First-principles data

crystal & system & method & remark & result \\
\hline
bilayer of GaSe-type GaInS2 (S-Ga-In-S from the bottom) on SnSe2 in AbC BaaB stacking & stacking order: bottom → top, anions: uppercase, in-plane lattices: strained to match & HSE06-D3(BJ) on r2SCAN+rVV10 geometries & not checked against measurements & electrostatic potential step (vacuum above minus below) -375.4 mV \\
bilayer of boron phosphide on WSSe (Se-W-S from the bottom) in AbA Cb stacking & stacking order: bottom → top, anions: uppercase, in-plane lattices: strained to match & rev-vdW-DF2 & not checked against measurements & electrostatic potential step (vacuum above minus below) -482.5 mV; interlayer shear mode of rigid layers 29.2 cm-1; interlayer breathing mode of rigid layers 56.8 cm-1 \\
antiparallel bilayer of H-WTe2 on GaS in AbbA BaB stacking & stacking order: bottom → top, anions: uppercase, in-plane lattices: strained to match & rev-vdW-DF2 & not checked against measurements & electrostatic potential step (vacuum above minus below) 19.5 mV; interlayer shear mode of rigid layers 15.3 cm-1; interlayer breathing mode of rigid layers 27.5 cm-1 \\
a parallel bilayer of CdCl2 on SnSe2 in AbC CaB stacking & sites lettered from the bottom, anions in capitals, strained to a common lattice & optB86b-vdW & not checked against measurements & electrostatic potential step (vacuum above minus below) 49.4 mV \\
parallel bilayer of H-WTe2 on ZrS2 in AbC BcB stacking & stacking order: bottom → top, anions: uppercase, in-plane lattices: strained to match & HSE06-D3(BJ) on r2SCAN+rVV10 geometries & not checked against measurements; rough, as the gap is nearly or fully closed & electrostatic potential step (vacuum above minus below) 161.7 mV \\
bilayer of SnSSe (S-Sn-Se from the bottom) on SnSSe (Se-Sn-S from the bottom) in AcB CaB stacking & stacking written from the bottom layer up, anion sites capitalized & optB86b-vdW & not checked against measurements & electrostatic potential step (vacuum above minus below) -34.7 mV; interlayer shear mode of rigid layers 19.4 cm-1; interlayer breathing mode of rigid layers 29.3 cm-1; mean electrostatic potential at the upper layer's atoms minus the lower's -37.4 mV \\
a bilayer of WSiGeN4 (N-Ge-N-W-N-Si-N from the bottom) on MoSi2N4 in AbBcBbA BcCaCcB stacking & sites lettered from the bottom, anions in capitals, strained to a common lattice & HSE06-D3(BJ) on r2SCAN+rVV10 geometries & not checked against measurements & electrostatic potential step (vacuum above minus below) 696.0 mV \\
bilayer of GaSe-type GaInSe2 (Se-Ga-In-Se from the bottom) on ZrSe2 in AbC AbbA stacking & stacking order: bottom → top, anions: uppercase, in-plane lattices: strained to match & optB86b-vdW & not checked against measurements & electrostatic potential step (vacuum above minus below) -210.6 mV; interlayer shear mode of rigid layers 16.5 cm-1; interlayer breathing mode of rigid layers 28.5 cm-1 \\